{"compound": "gaseous GeEt3Cl⁺", "system": "doublet, cation of: chlorotriethylgermane", "method": "ωB97X-D3(BJ)", "center-to-ligand d_min(Ge–C) [angstrom]": 1.929, "max. central atom-ligand distance d(Ge-C) [angstrom]": 2.256, "d(Ge–Cl) [angstrom]": 2.108, "narrowest C–Ge–C angle [degrees]": 102, "largest C–Ge–C bond angle [degrees]": 125, "minimum bond angle θ(C–Ge–Cl) [degrees]": 98}